Computed values

We ran r²SCAN on an O atom (bonded to 2 In and 1 Ga; to 1 In, 1 Ga and 1 Zn without the defect; 2.45 Å from the defect) at interstitial H (charge +1; as a hydroxyl; nearest metals Zn at 2.6 Å, In at 2.7 Å, In at 2.8 Å, Ga at 3.2 Å and Ga at 3.2 Å) in a-InGaZnO4 (low density, 5.53 g/cc) (remark: not checked against measurements; a learned potential made the glass; includes a lasting rearrangement of the glass; without the cell's charged background, about 0.2 eV higher per unit of positive charge; with the core hole its sign may differ) and found that its initial-state oxygen 1s core-electron binding energy minus its mean value in the film without defects is 0.28 eV and its O 1s binding energy shift in the initial-state approximation, relative to the same atom without the defect is 0.17 eV.
When an O atom (bonded to 3 In and 1 Ga; 2.43 Å from the defect) at an O vacancy (charge +2; the missing O was bonded to 2 In and 1 Ga; nearest metals In at 2.3 Å, Ga at 2.4 Å, In at 2.4 Å, In at 2.7 Å and Ga at 3.5 Å) in a-In–Ga–Zn–O with cation ratio In:Ga:Zn = 2:1:1 is calculated with r²SCAN (remark: not checked against measurements; a learned potential made the glass; includes a lasting rearrangement of the glass; without the cell's charged background, about 0.2 eV higher per unit of positive charge; with the core hole its sign may differ), the initial-state oxygen 1s core-electron binding energy minus its mean value in the film without defects is 0.04 eV and the O 1s binding energy shift in the initial-state approximation, relative to the same atom without the defect is 0.22 eV.
When an O atom (bonded to 3 In and 1 Zn; 3.31 Å from the defect) at an O vacancy holding one H (charge +1; as H on metal; the missing O was bonded to 1 In, 1 Ga and 2 Zn; nearest metals Zn at 1.8 Å, Zn at 2.1 Å, In at 2.5 Å, Ga at 2.9 Å and Zn at 3.4 Å) in a-In–Ga–Zn–O with cation ratio In:Ga:Zn = 4:2:3 is calculated with r²SCAN (remark: not checked against measurements; a learned potential made the glass; without the cell's charged background, about 0.2 eV higher per unit of positive charge; with the core hole its sign may differ), the initial-state oxygen 1s core-electron binding energy minus its mean value in the film without defects is -0.06 eV and the O 1s binding energy shift in the initial-state approximation, relative to the same atom without the defect is 0.03 eV.
When an O atom (neighbours Ga at 1.89 Å (which has 4 O), In at 2.14 Å (6 O), In at 2.18 Å (5 O), In at 2.47 Å (6 O)) in a-In–Ga–Zn–O with cation ratio In:Ga:Zn = 1:2:1 (pristine structure from quench run 4) is calculated with r²SCAN (remark: not checked against measurements; a learned potential made the glass), the initial-state oxygen 1s core-electron binding energy minus its mean value in the film without defects is 0.39 eV.
When an O atom (bonded to 2 In, 1 Ga and 1 Zn; 3.42 Å from the defect) at an O vacancy holding one H (charge -1; as H on metal; the missing O was bonded to 3 Ga; nearest metals Ga at 1.4 Å, In at 2.1 Å, Zn at 2.4 Å, Ga at 3.3 Å and Ga at 3.4 Å) in a-In–Ga–Zn–O with cation ratio In:Ga:Zn = 1:3:2 is calculated with r²SCAN (remark: not checked against measurements; a learned potential made the glass; metals trap two of the electrons, and in HSE06 such forms are almost never as stable as charge +1; without the cell's charged background, about 0.2 eV higher per unit of positive charge; with the core hole its sign may differ), the initial-state oxygen 1s core-electron binding energy minus its mean value in the film without defects is 0.24 eV and the O 1s binding energy shift in the initial-state approximation, relative to the same atom without the defect is -0.14 eV.
We ran r²SCAN on an O atom (bonded to 3 In and 2 Zn; to 3 In and 1 Zn without the defect; 3.13 Å from the defect) at an O vacancy (charge +2; the missing O was bonded to 2 In and 2 Zn; nearest metals In at 2.1 Å, Zn at 2.6 Å, Zn at 2.6 Å, In at 2.7 Å and Zn at 3.2 Å) in amorphous In-Zn oxide (In:Zn = 1:3) (remark: not checked against measurements; a learned potential made the glass; includes a lasting rearrangement of the glass; without the cell's charged background, about 0.2 eV higher per unit of positive charge; with the core hole its sign may differ) and found that its initial-state oxygen 1s core-electron binding energy minus its mean value in the film without defects is 0.86 eV and its O 1s binding energy shift in the initial-state approximation, relative to the same atom without the defect is 0.15 eV.
When an O atom (bonded to 2 In and 2 Zn; 2.70 Å from the defect) at an O vacancy holding one H (charge +1; as H on metal; the missing O was bonded to 3 In and 1 Zn; nearest metals Zn at 1.9 Å, In at 2.2 Å, In at 2.3 Å, In at 2.7 Å and Zn at 3.6 Å) in a-In–Ga–Zn–O with cation ratio In:Ga:Zn = 1:1:2 is calculated with r²SCAN (remark: not checked against measurements; a learned potential made the glass; includes a lasting rearrangement of the glass; without the cell's charged background, about 0.2 eV higher per unit of positive charge; with the core hole its sign may differ), the initial-state oxygen 1s core-electron binding energy minus its mean value in the film without defects is 0.77 eV and the O 1s binding energy shift in the initial-state approximation, relative to the same atom without the defect is 0.37 eV.
We ran r²SCAN on an O atom (bonded to 1 Ga and 3 Zn; 3.42 Å from the defect) at an O vacancy holding one H (charge +1; as H on metal; the missing O was bonded to 1 Ga and 2 Zn; nearest metals Ga at 1.7 Å, Zn at 1.9 Å, Zn at 2.9 Å, Ga at 3.4 Å and Zn at 3.4 Å) in a-In–Ga–Zn–O with cation ratio In:Ga:Zn = 1:1:4 (remark: not checked against measurements; a learned potential made the glass; without the cell's charged background, about 0.2 eV higher per unit of positive charge; with the core hole its sign may differ) and found that its initial-state oxygen 1s core-electron binding energy minus its mean value in the film without defects is -0.16 eV and its O 1s binding energy shift in the initial-state approximation, relative to the same atom without the defect is 0.23 eV.
We ran r²SCAN on an O atom (bonded to 1 In and 2 Ga; 3.01 Å from the defect) at an O vacancy holding one H (charge +1; as H on metal; the missing O was bonded to 1 In and 3 Ga; nearest metals Ga at 2.0 Å, In at 2.3 Å, Ga at 2.4 Å, Ga at 2.9 Å and In at 3.6 Å) in amorphous InGaO_x (In/Ga = 1/5) (remark: not checked against measurements; a learned potential made the glass; without the cell's charged background, about 0.2 eV higher per unit of positive charge; with the core hole its sign may differ) and found that its initial-state oxygen 1s core-electron binding energy minus its mean value in the film without defects is -0.09 eV and its O 1s binding energy shift in the initial-state approximation, relative to the same atom without the defect is -0.07 eV.
We ran r²SCAN on an O atom (bonded to 2 In, 1 Ga and 1 Zn; 2.98 Å from the defect) at an O vacancy (charge +2; the missing O was bonded to 2 In and 2 Zn; nearest metals Zn at 1.9 Å, In at 2.2 Å, In at 2.3 Å, Zn at 2.6 Å and Ga at 3.2 Å) in a-In–Ga–Zn–O with cation ratio In:Ga:Zn = 5:1:6 (remark: not checked against measurements; a learned potential made the glass; without the cell's charged background, about 0.2 eV higher per unit of positive charge; with the core hole its sign may differ) and found that its initial-state oxygen 1s core-electron binding energy minus its mean value in the film without defects is 0.08 eV and its O 1s binding energy shift in the initial-state approximation, relative to the same atom without the defect is -0.07 eV.